Simulation summary

We ran LDA on D019 V3Sn (under 2 GPa) and found that its density of states N(E) averaged over approximately EF ± 0.2 eV is 1.317 states/eV per atom.

We ran PET-OMat-S (machine-learned potential) on BaCaVO4 (I4mm) and found that its volume per atom is 14.5 Å^3/atom.

When LiPtCdGa (F-43m) is calculated with PET-OMAD-S (machine-learned potential), the incompressibility is 105 GPa.

When Sc2InN3 (P-3m1) is calculated with CHGNet 0.3.0 (machine-learned potential), the volume per atom is 12.0 Å^3/atom.

When Nb2CN (P4/mmm) is calculated with LDA, the density of states N(E) averaged over approximately EF ± 0.2 eV is 0.449 states/eV per atom and the average Fermi velocity is 7.660 10⁵ m/s.

When ZrSiC2 (P63mc) is calculated with PBEsol (remark: without LO-TO splitting), the highest Γ-point phonon frequency is 799 cm-1.

When PbF4 (I4/mmm) (at 8 GPa) is calculated with PBE+D3(BJ), the ΔV/V is -16.61 %.

When NaScSTe (P2/m) (Pm order with 67% unlike pairs) is calculated with PBE, the volume per atom is 23.1 Å^3/atom.